Computed values

Calculations on interstitial H near the interface of amorphous HfO2 on amorphous SiO2 (5.5 Å into the amorphous HfO2 from interface 2, bonded to 1 O at charge +2, bonded to 3 Hf at charge -1) with r²SCAN (remark: one site in one model; one charge is only metastable; the glass itself may hold the carrier; a charge may be bound only by the small cell; the same calculation in HSE06 missed its lab check) yield a transition level above valence band of amorphous HfO2 (+2/+1) of -0.79 eV. With RPBE//rev-vdW-DF2, we obtain for the Langmuir–Hinshelwood step Al(CH3)2* + RuCl4* → Al(CH3)2Cl* + RuCl3* on Ru(0001) (remark: this method puts whole depositions too far uphill) a reaction energy (each species adsorbed separately) of 0.45 eV.